{"compound": "GaAl2In3N6", "space_group": "#8", "system": "neutral antisite Al on the In sublattice (site 1 of 2), simulation box of 36 atoms", "method": "HSE06 hybrid DFT", "calculated widest gap near the Fermi level [eV]": 1.931, "calculated gap between filled and empty levels [eV]": 1.931}
{"compound": "ZrO2", "space_group": "P42/nmc", "system": "P substituting for O, 1 in 16", "lab value": "undoped ZrO2 (tetragonal, P42/nmc): band gap = 5.8 eV", "method": "HSE06@PBE", "calculated widest gap near the Fermi level [eV]": 1.928, "calculated gap between filled and empty levels [eV]": 1.290, "net spin moment of the cell [μB]": 1, "largest spin moment on one atom [μB]": 0.223}
{"compound": "Ge2BiSbTe5", "space_group": "#160", "method": "r2SCAN meta-GGA", "calculated widest gap near the Fermi level [eV]": 0.298, "calculated gap between filled and empty levels [eV]": 0.298}
{"compound": "Hf2GeSiO8", "space_group": "#5", "method": "BLYP", "calculated widest gap near the Fermi level [eV]": 4.428, "calculated gap between filled and empty levels [eV]": 4.428}